Compound & Space group & Case & Functional & Result \\
\hline
Ni$_4$Ta$_3$ & I4/mmm & - & r²SCAN & cell length a 3.143 angstrom; cell parameter along the c axis 19.38 angstrom; ρ 13.49 g/cm^3; average nearest-neighbor distance 2.574 angstrom; minimum distance between any two atoms 2.574 angstrom \\
copper zinc silicon selenide & Pmn2$_1$ & Br replacing Se (BrSe) (site 3 of 3), 1 in 16 & r²SCAN & cell length a 7.892 angstrom; b lattice parameter 6.773 angstrom; cell parameter along the c axis 6.440 angstrom; average bond length at the dopant site (4 nearest neighbors) 2.632 angstrom; volumetric strain based on volume per atom 1.834 % \\